{"compound": "polar orthorhombic (Pca21) ZrO2 with Ba on 6.25% of the cation sites and compensating vacancies on 3.12% of the O sites", "system": "stress-free, one quasi-random Zr30Ba2O62 cell, single domain, axis 1 the long one and 3 along the polarization as counted from fluorite", "method": "DFT-PBEsol", "remark": "not checked against measurements", "piezoelectric stress constant e33 [C/m²]": -1.68, "piezoelectric stress constant e31 [C/m²]": -1.51, "piezoelectric stress constant e32 [C/m²]": -2.25, "piezoelectric stress constant e15 [C/m²]": -0.36, "piezoelectric stress constant e24 [C/m²]": 0.55}
{"compound": "amorphous phase of In-Ga-Zn-O with 1:3:6 cation stoichiometry", "system": "O atom (bonded to 2 In, 1 Ga and 1 Zn at 1.85 to 2.32 Å), pristine, quenched model 1", "method": "LAK on r2SCAN geometries", "remark": "such values missed their lab check; a learned potential made the glass", "¹⁷O quadrupolar coupling constant C_Q [MHz]": 2.10}
{"compound": "Pd on Te's site in free-standing monolayer 2H-MoTe2", "method": "r2SCAN+rVV10", "remark": "such values missed their lab check", "charge-state transition level (0/−1) referenced to the VBM [eV]": 1.11, "charge-state transition level (0/−1) under the CBM [eV]": 0.06, "(0/-1) charge transition level relative to the vacuum level [eV]": -3.96, "charge-state transition level (−1/−2) referenced to the VBM [eV]": 1.72, "charge-state transition level (−1/−2) under the CBM [eV]": -0.55, "(-1/-2) charge transition level relative to the vacuum level [eV]": -3.36}
{"compound": "O vacancy near the amorphous SiO2/amorphous InGaZnO4 interface (model 2)", "system": "3.2 Å into the amorphous InGaZnO4 from interface 1, total charge +2, reaction: H in the O vacancy + H on a nearby anion → the vacancy + H2", "method": "r2SCAN + harmonic transition-state theory", "remark": "one path at one site in one model; only H's modes are counted, with one too many at the saddle; no tunnelling; not checked against measurements", "forward kinetic isotope effect, kH/kD, at 125 °C": 1.8, "forward kinetic isotope effect, kH/kD, at 400 °C": 1.2}
{"compound": "the gas-phase dissociative ionization e⁻ + tBuCHO → (CH3)3CCO⁺ + H + 2 e⁻", "system": "parent molecule: 2,2-dimethylpropanal", "method": "PBE0-D3(BJ)//ωB97X-D3(BJ)", "minimum energy thermochemically required for the reaction at 0 K [eV]": 10.15}
{"compound": "monolayer SnS in the SnS-type structure", "system": "with +4% biaxial strain applied, after relaxing an initially polar structure", "method": "DFT (LDA)", "remark": "not checked against measurements", "lattice parameter in the armchair direction [angstrom]": 4.189, "lattice period along the zigzag axis [angstrom]": 4.161, "out-of-plane distance Δz between the two surface atomic planes [angstrom]": 2.73, "polar shift of the metal sublattice along the armchair direction [angstrom]": 0.308, "2D in-plane polarization Pin [pC/m]": 243, "Z_eff per metal atom over its polar displacement [e]": 4.3}
{"compound": "gaseous AlF(OH)", "system": "name: fluoro(hydroxo)aluminium", "method": "ωB97M-V//ωB97X-D3(BJ)", "Al 3s weight in the excess-electron MO of the relaxed anion [%]": 57, "Al 3p weight in the excess-electron MO of the relaxed anion [%]": 18, "O 2p weight in the excess-electron MO of the relaxed anion [%]": 10, "F 2p weight in the excess-electron MO of the relaxed anion [%]": 5, "fraction of the relaxed anion's excess-electron orbital outside the occupied free-atom shells [%]": 9, "RMS radius of the excess-electron orbital in the relaxed anion [angstrom]": 1.9}
{"compound": "amorphous phase of In-Ga-Zn-O with 1:1:2 cation stoichiometry", "system": "O atom (bonded to 1 Ga and 3 Zn; 3.40 Å from the defect) at an O vacancy holding one H (charge +1; as H on metal; the missing O was bonded to 1 In and 2 Zn; nearest metals Zn at 1.8 Å, Zn at 1.9 Å, In at 2.8 Å, Zn at 2.8 Å and Zn at 3.3 Å)", "method": "DFT (r2SCAN)", "remark": "not checked against measurements; a learned potential made the glass; without the cell's charged background, about 0.2 eV higher per unit of positive charge; with the core hole its sign may differ", "O 1s binding energy shift in the initial-state approximation, relative to the O mean in the pristine film [eV]": 0.12, "initial-state oxygen 1s core-electron binding energy minus that of the same atom without the defect [eV]": 0.11}